DFT results

Zn2SnAs2I2 (space group P-4m2, no. 115)
functional: HSE06 hybrid DFT
assured electron complexity factor (HSE06): 0.9
assured electron DOS mass mde calculated with the HSE06 hybrid functional: 0.19 m_e
min[E_CB2(k) − E_CB1(k)] for k near the CBM (HSE06, up to 5 eV): 0.35 eV
larger of the average electron and hole effective masses in HSE06: 0.84 m_e

CaPbSe2 (space group R-3m, no. 166)
functional: HSE06 hybrid DFT
assured electron complexity factor (HSE06): 1.1
assured electron DOS mass mde calculated with the HSE06 hybrid functional: 0.25 m_e
min[E_CB2(k) − E_CB1(k)] for k near the CBM (HSE06, up to 5 eV): 1.36 eV
larger of the average electron and hole effective masses in HSE06: 0.27 m_e

chalcopyrite-type zinc germanium phosphide
functional: HSE06 hybrid DFT
assured electron complexity factor (HSE06): 4.2
assured electron DOS mass mde calculated with the HSE06 hybrid functional: 1.00 m_e
min[E_CB2(k) − E_CB1(k)] for k near the CBM (HSE06, up to 5 eV): 0.00 eV
larger of the average electron and hole effective masses in HSE06: 0.43 m_e

Zn2SnP2Te (space group I-4m2, no. 119)
functional: HSE06 hybrid DFT
assured electron complexity factor (HSE06): 0.9
assured electron DOS mass mde calculated with the HSE06 hybrid functional: 0.12 m_e
min[E_CB2(k) − E_CB1(k)] for k near the CBM (HSE06, up to 5 eV): 0.38 eV
larger of the average electron and hole effective masses in HSE06: 0.35 m_e

chalcopyrite zinc silicon phosphide (space group I-42d, no. 122)
functional: HSE06 hybrid DFT
assured electron complexity factor (HSE06): 1.3
assured electron DOS mass mde calculated with the HSE06 hybrid functional: 0.41 m_e
min[E_CB2(k) − E_CB1(k)] for k near the CBM (HSE06, up to 5 eV): 0.44 eV
larger of the average electron and hole effective masses in HSE06: 0.48 m_e